Simulation summary

amorphous multicomponent oxide with In, Ga and Zn cations in a mole ratio of 2:1:1, O atom (neighbours In at 2.05 Å (which has 4 O), In at 2.07 Å (5 O), In at 2.12 Å (5 O); 2.22 Å from the defect) at an O vacancy (charge +2; the missing O was bonded to 2 In and 2 Ga; nearest metals In at 2.2 Å, In at 2.5 Å, Ga at 2.5 Å, Ga at 2.6 Å and In at 3.0 Å)
functional: LAK on r2SCAN geometries
remark: such values missed their lab check; a learned potential made the glass; includes a lasting rearrangement of the glass
quadrupole coupling C_Q of ¹⁷O: 4.71 MHz
field-gradient asymmetry η: 0.54

RuCpEt(CO)2 adsorbed on 4H-SiC(0001), with one OH on each top Si atom, coverage 1.02 per nm², intact
functional: RPBE-D3//r2SCAN+rVV10
remark: not checked against measurements; an idealized termination
adsorption energy (negative if bound): -0.60 eV

an isolated pair of neutral Cr and As atoms, lowest electronic state found, classical scattering by the repulsive part of the potential, by centre-of-mass energy
functional: scalar-relativistic MP2
remark: not checked against measurements; less sure, as one determinant describes the pair poorly
momentum-transfer cross section (at 100 eV): 3.71 Å²
momentum-transfer cross section (at 300 eV): 2.28 Å²
momentum-transfer cross section (at 1000 eV): 1.17 Å²

elemental silicon, substitutional Sc atom, N↑ − N↓ equivalent to 1 μB at q = 0 and 0 μB at q = -1
functional: HISS
remark: such values missed their lab check
emission width at 0 K (electron capture at charge 0): 0.11 eV
emission width at 0 K (hole capture at charge -1): 0.14 eV

CH$_{2}$CHC* dissociation to CHCHC* + H* on the Al$_{3}$Sc(111) surface exposing both Al and Sc
functional: r2SCAN+rVV10//rev-vdW-DF2
remark: not checked against measurements
reaction energy (each species adsorbed separately): -0.21 eV

tausonite (strontium titanium trioxide), Co at the Ti position
functional: DD-RSH-CAM
remark: less sure for a partly filled d or f shell; a charge may not be stable; the carriers may be the host's own; this method missed its lab check
transition level above valence band (+3/+2): 0.78 eV
transition level below conduction band (+3/+2): 3.48 eV

HfSiO$_{4}$ glass, one H2 molecule, saddle-point configuration at one model cell's migration bottleneck, inside a ring containing 3 Hf, 4 Si and 7 O, centre 1.95 Å from the nearest atom of the guest-free glass, minimum guest–host distance 2.09 Å (H–O)
functional: r2SCAN+rVV10
remark: a learned potential made the glass
Bader charge of the molecule: -0.01 e
bond length in the molecule: 0.737 Å
largest displacement of an atom of the glass: 0.37 Å
strain energy of the glass: 0.27 eV

wurtzite BeO (space group P63mc), Ge on Be's site, charge +2, no free-carrier scattering, 1e20 defects/cm³
functional: r2SCAN + T-matrix and Boltzmann transport
remark: this method missed its lab check on dopants that give free carriers; the defect's scattering is probably a little low
mean phonon-defect scattering rate from the force-constant change alone (3 THz): 0.30 ns⁻¹
mean phonon-defect scattering rate from the force-constant change alone (4 THz): 1.1 ns⁻¹
mean phonon-defect scattering rate from the force-constant change alone (6 THz): 6.5 ns⁻¹
mean phonon-defect scattering rate from the force-constant change alone (8 THz): 29 ns⁻¹
mean phonon-defect scattering rate from the force-constant change alone (12 THz): 67 ns⁻¹
mean phonon-defect scattering rate from the force-constant change alone (16 THz): 140 ns⁻¹